Calculated properties

DD-RSH-CAM run on orthorhombic Si2CN4 (No. 41), substitutional Mo impurity at the Si site finished: shortest Mo–N bond length, q = -1 = 2.03 Å, magnitude of the Mo displacement from its lattice site for defect charge -1 = 0.41 Å, shortest Mo–N bond length, q = -2 = 2.09 Å, magnitude of the Mo displacement from its lattice site for defect charge -2 = 0.64 Å, shortest Mo–N bond length, q = -4 = 1.84 Å, magnitude of the Mo displacement from its lattice site for defect charge -4 = 0.96 Å